The recoil ejection of O from the surface of chlorinated monoclinic HfO2(-111), with 2.3 terminal Cl and 6.9 bridging Cl per nm² (kick 25° from the outward normal at a random open azimuth to the O atom, which has 3 O-Hf bonds to the surface and lies 2.20 Å below the highest atom, 1.31 nm² cell at 0 K) was studied in r2SCAN molecular dynamics (remark: not checked against measurements), where its estimated asymptotic outward kinetic energy of O for an initial recoil energy of 11.75 eV equals 0.61 eV and its estimated asymptotic outward kinetic energy of O for an initial recoil energy of 14.59 eV equals 3.59 eV.
The recoil ejection of O from the surface of initially bare Al(110), then modified (added O: 1.1 per nm²) (kick along the outward normal to the O atom, which has 3 O-Al bonds to the surface and is outermost, 0.90 nm² cell at 0 K) was studied in r2SCAN molecular dynamics (remark: not checked against measurements), where its estimated asymptotic outward kinetic energy of O for an initial recoil energy of 9.075 eV equals 0.10 eV and its estimated asymptotic outward kinetic energy of O for an initial recoil energy of 10.22 eV equals 1.75 eV.
The recoil ejection of O from the surface of rearranged form of fluorinated wurtzite ZnO(10-10), with F (kick 25° from the outward normal at a random open azimuth to the O atom with 3 O-Zn bonds to the surface, 1.73 Å below the highest atom, 1.34 nm² cell at 0 K) was studied in r2SCAN molecular dynamics (remark: not checked against measurements), where its estimated asymptotic outward kinetic energy of O for an initial recoil energy of 7.681 eV equals 0.14 eV, its estimated asymptotic outward kinetic energy of O for an initial recoil energy of 8.103 eV equals 0.49 eV and its estimated asymptotic outward kinetic energy of O for an initial recoil energy of 10.67 eV equals 2.67 eV.